At the DFT (PBE) level, rhombohedral Ag2 Nb1 O6 Ta1 (space group R3, #146) (+1.5% biaxial strain in the (0001) plane) shows a strain energy of 3.918 meV per atom and a half-trace of the in-plane stress tensor (compression negative) of 3.222 GPa.
According to PET-OMat-S (machine-learned potential), TaNbO5 (space group Pm) (+2% biaxial strain in the (001) plane) has a strain energy of 15.25 meV per atom and a half-trace of the in-plane stress tensor (compression negative) of 8.371 GPa.
According to SevenNet-l3i5 (machine-learned potential), PtNi3Si4 (space group Pmc21) (+2% uniaxial strain along [100], other dimensions held) has a strain energy of 3.352 meV per atom and a longitudinal stress in uniaxial tension (+) or compression (−) of 4.106 GPa.
At the DFT (PBE) level, trigonal ordered Ge<sub>0.875</sub>Si<sub>0.125</sub> (space group P3m1, #156) (+3% biaxial strain in the (0001) plane) shows a strain energy of 18.31 meV per atom and a half-trace of the in-plane stress tensor (compression negative) of 4.032 GPa.
At the DFT (r2SCAN) level, a sheet of ordered W<sub>0.5</sub>Mo<sub>0.5</sub>S<sub>2</sub> (-0.5% biaxial strain in its plane) shows a strain energy of 0.964 meV per atom and an average in-plane stress σ<sub>2D</sub> (+ tensile, − compressive) of -0.941 N/m.
At the DFT (PBE) level, CuAu-ordered In<sub>0.5</sub>Ga<sub>0.5</sub>P (-2% biaxial strain in the (001) plane) shows a strain energy of 6.525 meV per atom and a half-trace of the in-plane stress tensor (compression negative) of -2.230 GPa.
At the non-SCC DFTB (tight binding) level, alpha-cristobalite silicon(IV) oxide (space group P4<sub>1</sub>2<sub>1</sub>2, #92) (+2.4% uniaxial strain along [100]) shows a strain energy of 1.720 meV per atom and a longitudinal stress in uniaxial tension (+) or compression (−) of 1.723 GPa.
According to PBE+D3(BJ), rhombohedral Al1 Bi1 O3 (space group R-3, #148) (-1.2% biaxial strain in the (0001) plane) has a strain energy of 2.778 meV per atom and a half-trace of the in-plane stress tensor (compression negative) of -2.811 GPa.
At the PET-OMat-S (machine-learned potential) level, Fe2PtPd3Ni2 (space group Amm2) (+2.4% uniaxial strain along [010]) shows a strain energy of 3.311 meV per atom and a longitudinal stress in uniaxial tension (+) or compression (−) of 3.380 GPa.
According to PET-OMAD-S (machine-learned potential), triclinic Ge1 N4 O2 Si2 Ti1 (space group P1, #1) (+1% uniaxial strain along [010]) has a strain energy of 0.565 meV per atom and a longitudinal stress in uniaxial tension (+) or compression (−) of 1.376 GPa.
At the MACE-MPA-0 (machine-learned potential) level, monoclinic HfO2 (space group P21/c) (-1.5% biaxial strain in the (100) plane) shows a strain energy of 6.837 meV per atom and a half-trace of the in-plane stress tensor (compression negative) of -6.364 GPa.
According to SevenNet-0 (machine-learned potential), monoclinic Nb1 O4 V1 (space group P2<sub>1</sub>, #4) (+3% uniaxial strain along [100], other dimensions held) has a strain energy of 4.911 meV per atom and a longitudinal stress in uniaxial tension (+) or compression (−) of 4.673 GPa.
At the MACE-MPA-0 (machine-learned potential) level, monoclinic C2 Mn5 (space group C2/c, #15) (-1.5% biaxial strain in the (001) plane) shows a strain energy of 4.562 meV per atom and a half-trace of the in-plane stress tensor (compression negative) of -5.472 GPa.
At the MACE-MPA-0 (machine-learned potential) level, orthorhombic Au1 Mn3 Zn2 (space group Cmmm, #65) (+1.6% uniaxial strain along [001]) shows a strain energy of 0.629 meV per atom and a longitudinal stress in uniaxial tension (+) or compression (−) of 0.867 GPa.
At the PET-OMat-S+D3(BJ) (machine-learned potential) level, diamond (carbon) (+1% biaxial strain in the (110) plane) shows a strain energy of 4.183 meV per atom and a half-trace of the in-plane stress tensor (compression negative) of 11.64 GPa.
At the MACE-MPA-0 (machine-learned potential) level, tetragonal Au1 Li1 Sb1 (space group P4/nmm, #129) (-3% biaxial strain in the (100) plane, other dimensions held) shows a strain energy of 12.76 meV per atom and a half-trace of the in-plane stress tensor (compression negative) of -3.273 GPa.